According to r2SCAN meta-GGA, Al6Au2Pt (P-3m1) has a lowest plasma energy Ep over electric-field directions of 6.78 eV, a second-largest principal plasma energy ħω_p as a fraction of the largest of 1, a solar absorptance of a flat surface of 23 %, a visible light transmission (VLT) at 10 nm film thickness of 69 %, a Q_LSP (−ε′/ε″) at 633 nm of 3.79 and a reflectance at 633 nm of 87 %. At the r2SCAN meta-GGA level, NbTiLiO5 (Cmc2_1) shows an enthalpy of formation of -2.98 eV atom⁻¹. At the HSE06 hybrid DFT level, Ga4In3Sb3Te6 (F222) (remark: with a line 90% as strong at 153 cm⁻¹) shows a frequency of the most intense IR-active phonon with the HSE06 hybrid functional of 220 1/cm. In experiments on TaC (phase not stated), the mean surface energy is 1.29 J/m² (1373 K). According to r2SCAN meta-GGA, the (10-11) surface of TaC (P63/mmc) has a surface energy per unit area of 2.64 J/m². At the Eliashberg theory (on r2SCAN's linear response, with PBEsol's spin-orbit correction) level, Sc3Sb2Te (Immm) shows a linear specific heat coefficient γel (r2SCAN, incl. any SOC correction) of 6.37 mJ/(mol K²), an anisotropic Eliashberg Tc with the r2SCAN functional (incl. SOC correction, if any) of 0.0 K, an electron-phonon coupling constant of 0.20, a Tc from the isotropic Eliashberg equations using r2SCAN with any SOC correction applied of 0.0 K, a λ⟨ω²⟩ (r2SCAN, with any SOC correction) of 83 meV² and a logarithmic average phonon frequency ω_log in r2SCAN, including any spin-orbit correction of 18.0 meV. According to AMSET without the carriers' screening of phonons (r2SCAN's bands fitted to HSE06's, with spin-orbit coupling), HgMgSi2As4 (I-4) has an n-type Seebeck coefficient S (10¹⁹ cm⁻³, 600 K, AMSET) of -205 uV/K and a polar optical phonon scattering rate of electrons in the pure crystal at 600 K of 34.7 per ps. According to Boltzmann equation in PET-MAD, on a structure that the potential relaxed and DFT didn't, CdAs2 (I4_122) (temperature: 300, grain: 50) has a Tr(κL)/3 at 300 K (BTE, ML interatomic potential) of 3.24 W/(m·K), a MLIP-BTE lattice thermal conductivity κL in the best-conducting direction at 300 K of 4.56 W/(m·K), a MLIP-BTE phonon thermal conductivity at 300 K, minimised over all directions of 2.59 W/(m·K), a lattice thermal conductivity anisotropy ratio κ_max/κ_min at 300 K (BTE, machine-learned potential) of 1.76, an average isotopically pure lattice thermal conductivity at 300 K (BTE, machine-learning potential) of 3.27 W/(m·K) and a mean ratio of phonon linewidth to phonon frequency at 300 K from the Boltzmann equation with MLIP force constants of 1.90 %. At the r2SCAN+rVV10 level, Tb4As3 (I-43d) shows a mean atomic volume of 23.3 Å³/atom. According to r2SCAN+U, MnLiF3 (P3c1) has a density ρ of 3.47 g cm⁻³ and a signed distance to the hull of all other phases (positive above) of 55 meV atom⁻¹. At the DFT (PBEsol) level, TiV2C3 (P-3m1) shows an enthalpy of formation of -0.66 eV atom⁻¹. According to AMSET without the carriers' screening of phonons (r2SCAN's bands fitted to HSE06's, with spin-orbit coupling), MgAs2Te4 (R-3m) (temperature: 300, bands: hse06, carriers: electrons, doping: 19) has a μn at 300 K from AMSET of 349 cm2/V·s, a μe (AMSET, 300 K, second-best axis) of 434 cm2/V·s, a fraction of electron scattering due to polar phonons in the pure crystal at 300 K of 95 %, a polar optical phonon scattering rate of electrons in the pure crystal at 300 K of 28.6 per ps, an AMSET-calculated mobility at 300 K for an electron concentration of 10¹⁹ cm⁻³ of 304 cm2/V·s and an electron conductivity σn at 300 K (10¹⁹ electrons/cm³, AMSET) of 487 S/cm. According to r2SCAN, for the best-conducting or the mean polarisation, IrLaCa4 (I4/m) (remark: above a zero of ε1 at 0.77 eV that is too damped to count) has a lowest plasmon energy for the most conductive or the average polarisation of 10.24 eV. At the an independent-particle absorption spectrum (r2SCAN, shifted to HSE06's gap) level, W5Te2Se2S6 (P-6) shows a calculated optical absorption edge minus bandgap of 0.15 eV, an optical anisotropy Δn (589 nm) of 0.881 and an index of refraction at 589 nm of 4.05. At the r2SCAN meta-GGA level, Sn3ZnO7 (Pmn2_1) shows a total magnetic moment per atom of 0.00 μB/atom. According to r2SCAN meta-GGA, Ca4ThIr (I4/m) has a density ρ of 4.42 g cm⁻³, a signed distance to the hull of all other phases (positive above) of 103 meV atom⁻¹ and an atomisation energy per atom of 3.83 eV atom⁻¹. According to r2SCAN+rVV10, Bi2Mg2La (P-3m1) has a shear modulus G of 21 GPa and an E of 56 GPa.